Simulation summary

compound; system; functional; remark; result
bare NiSi(010), in the setting Pnma, whose b is the shortest axis; Si atom (bonded to H and 3 Cl, and to Si of the surface) of intact adsorbed SiHCl3, coverage 0.89 per nm²; PBEsol ΔSCF on r²SCAN+rVV10 geometries; "not checked against measurements; the thin slab distorts; the surface is metastable, as it has a lower form; at best metastable, as a reacted form is lower"; Si 2p3/2 binding energy plus the adsorbate-free surface's work function, minus the 2p3/2 binding energy of Si bonded to H and 3 Cl in gas-phase SiHCl3 -3.41 eV
hydroxylated monoclinic HfO2(-111), with 2.3 terminal OH and 2.3 bridging OH per nm²; "Si atom (in C3H9Si; bonded to 3 C, and to O of the surface) of the adsorbed product of the step O-H* + SiMe3(NMe2) → O-SiMe3* + HNMe2, coverage 0.76 per nm²"; PBEsol ΔSCF on r²SCAN+rVV10 geometries; "not checked against measurements; the product may have lower forms"; Si 2p3/2 binding energy shift with respect to Si bound to one N and 3 C in gaseous (dimethylamino)trimethylsilane 0.02 eV
Ir(111) with a quarter monolayer of O adsorbed at fcc hollows in a (2×2) pattern; Si atom (bonded to 4 Cl) of intact adsorbed SiCl4, adsorption density 0.98 nm⁻²; PBEsol ΔSCF on r²SCAN+rVV10 geometries; "not checked against measurements; at best metastable, as a reacted form is lower"; Si 2p3/2 binding energy shift relative to Si bonded to 4 Cl in gas-phase SiCl4, with the work function of the adsorbate-free surface added -1.29 eV
bare (110)-oriented molybdenum surface; Si atom (bonded to N and 3 C) of intact adsorbed SiMe3(NMe2), adsorption density 0.89 nm⁻²; RPBE ΔSCF on r²SCAN+rVV10 geometries; "not checked against measurements; at best metastable, as a reacted form is lower; the hole is probably overscreened in this small cell"; core-level Si 2p3/2 binding-energy shift (relative to Si bonded to N and 3 C in gaseous SiMe3(NMe2), after adding the adsorbate-free surface's work function) 0.05 eV
pristine (101) facet of anatase TiO2; "Si atom (in C3H9Si; bonded to 3 C, and to O of the surface) of reacted SiMe3Cl (split into C3H9Si (on O) and Cl (on Ti)), adsorption density 0.86 nm⁻²"; r²SCAN ΔSCF on r²SCAN+rVV10 geometries; "not checked against measurements; other products may be lower"; "Si 2p3/2 binding energy shift relative to Si bonded to 3 C and one Cl in gas-phase SiMe3Cl -0.64 eV; initial-state part of the Si 2p3/2 shift (relative to Si bonded to 3 C and Cl in gaseous SiMe3Cl) 0.47 eV; final-state (screening) part of the Si 2p3/2 shift (relative to Si bonded to 3 C and Cl in gaseous SiMe3Cl) -1.11 eV"
clean RuAl(110) surface; "Si atom (in ClSi; bonded to Cl, and to 2 Ru and Al of the surface) of reacted SiCl2 (split into ClSi (on Al and Ru) and Cl (on Al and Ru)), adsorption density 1.00 nm⁻²"; RPBE ΔSCF on r²SCAN+rVV10 geometries; "not checked against measurements; other products may be lower"; Si 2p3/2 binding energy shift relative to Si bonded to 2 Cl in gas-phase SiCl2, with the work function of the adsorbate-free surface added -4.82 eV
Ru(0001) with a quarter monolayer of atomic oxygen adsorbed at hcp hollows in a (2×2) arrangement; Si atom (bonded to 3 H and Cl) of intact adsorbed SiH3Cl, adsorption density 0.99 nm⁻²; PBEsol ΔSCF on r²SCAN+rVV10 geometries; "not checked against measurements; at best metastable, as a reacted form is lower"; Si 2p3/2 binding energy shift relative to Si bonded to 3 H and Cl in gas-phase SiH3Cl, with the work function of the adsorbate-free surface added -1.50 eV
bare Cu(111); "Si atom (in Cl5Si2; bonded to 3 Cl and Si) of reacted Si2Cl6 (split into Cl5Si2 (on Cu) and Cl (on Cu)), coverage 1.14 per nm²"; PBEsol ΔSCF on r²SCAN+rVV10 geometries; "not checked against measurements; other products may be lower"; Si 2p3/2 core-electron binding energy shift (ΔCEBE) from Si attached to 3 Cl and another Si in an isolated Si2Cl6 molecule, with the adsorbate-free slab's work function added -2.17 eV